Computed values

RPA@r2SCAN run on CuFeS₂ [P-4m2] (remark: doubtful) finished: ΔH_f = -0.30 eV atom⁻¹ [expt.: CuFeS2 (chalcopyrite, I-42d): formation enthalpy -0.505 eV/atom (298.15 K)]
PBEsol+D3(BJ) run on Mg₃Hg₄STe₆ [R3m] (remark: doubtful: it includes the strain energy of another functional's geometry) finished: ΔH_f = -0.39 eV atom⁻¹
rMS-RPBEl run on YMn₂PbSi [I4mm] (remark: not the ground state; doubtful: it includes the strain energy of another functional's geometry) finished: ΔH_f = -0.24 eV atom⁻¹
r2SCAN+D3(BJ) run on Al4S4TeSe [Cm] finished: ΔH_f = -1.06 eV atom⁻¹
HSE run on ScGeNO₂ [Imma] finished: ΔH_f = -1.78 eV atom⁻¹
PET-OMat-S (machine-learned potential) run on TiMo₂Cu [P4mm] finished: ΔH_f = -0.02 eV atom⁻¹
vdW-DF run on CsRbO₈BrCl [R3m] finished: ΔH_f = -0.54 eV atom⁻¹
r²SCAN run on Cd₅Zn₂Se₂Te₅ [R3m] finished: ΔH_f = -0.58 eV atom⁻¹
HSE run on Al₂GeO [I-42d] (remark: doubtful: it includes the strain energy of another functional's geometry) finished: ΔH_f = -0.97 eV atom⁻¹
rev-vdW-DF2 run on FeGe₄O₄ [Ibam] finished: ΔH_f = -0.86 eV atom⁻¹
BLYP run on Ba₂AlTaO₆ [Fm-3m] (remark: doubtful: it includes the strain energy of another functional's geometry) finished: ΔH_f = -3.21 eV atom⁻¹
GGA-PBEsol run on In2AlN2As [P3m1] (remark: doubtful: it includes the strain energy of another functional's geometry) finished: ΔH_f = -0.25 eV atom⁻¹